Computed values

## Ba2In3GaP4 [P3m1]
G₀W₀@r²SCAN (with r²SCAN's spin-orbit coupling added) results
smallest direct bandgap in single-shot GW (G₀W₀) with spin–orbit effects: 0.60 eV
calculated minimum direct gap minus fundamental gap from G0W0 with spin-orbit coupling: 0.00 eV

## BaGe2Te3Se2 [Fd-3m]
G₀W₀@r²SCAN (with r²SCAN's spin-orbit coupling added) results
smallest direct bandgap in single-shot GW (G₀W₀) with spin–orbit effects: 1.52 eV
calculated minimum direct gap minus fundamental gap from G0W0 with spin-orbit coupling: 0.02 eV

## MgGeTeO6 [P312]
G₀W₀@r²SCAN (with r²SCAN's spin-orbit coupling added) results
smallest direct bandgap in single-shot GW (G₀W₀) with spin–orbit effects: 2.94 eV
calculated minimum direct gap minus fundamental gap from G0W0 with spin-orbit coupling: 0.00 eV

## niobium oxytriiodide [Cm]
G₀W₀@r²SCAN (with r²SCAN's spin-orbit coupling added) results
smallest direct bandgap in single-shot GW (G₀W₀) with spin–orbit effects: 2.53 eV
calculated minimum direct gap minus fundamental gap from G0W0 with spin-orbit coupling: 0.09 eV

## BeSe<sub>2</sub>Zn [R3m]
G₀W₀@r²SCAN (with r²SCAN's spin-orbit coupling added) results
smallest direct bandgap in single-shot GW (G₀W₀) with spin–orbit effects: 3.77 eV
calculated minimum direct gap minus fundamental gap from G0W0 with spin-orbit coupling: 0.00 eV

## Ga<sub>4</sub>N<sub>4</sub>OZn [Cmc2<sub>1</sub>]
G₀W₀@r²SCAN (with r²SCAN's spin-orbit coupling added) results
smallest direct bandgap in single-shot GW (G₀W₀) with spin–orbit effects: 3.11 eV
calculated minimum direct gap minus fundamental gap from G0W0 with spin-orbit coupling: 0.00 eV

## CsBa2GeO4F [I4/mcm]
G₀W₀@r²SCAN (with r²SCAN's spin-orbit coupling added) results
smallest direct bandgap in single-shot GW (G₀W₀) with spin–orbit effects: 6.92 eV
calculated minimum direct gap minus fundamental gap from G0W0 with spin-orbit coupling: 0.33 eV

## AlSbTeZn [R3m]
G₀W₀@r²SCAN (with r²SCAN's spin-orbit coupling added) results
smallest direct bandgap in single-shot GW (G₀W₀) with spin–orbit effects: 2.06 eV
calculated minimum direct gap minus fundamental gap from G0W0 with spin-orbit coupling: 0.00 eV